Simulation summary

MACE-MPA-0 (machine-learned potential) predicts that TaMoC2 (space group P4/mmm, #123) has an average volume per atom of 10.9 Å3/atom.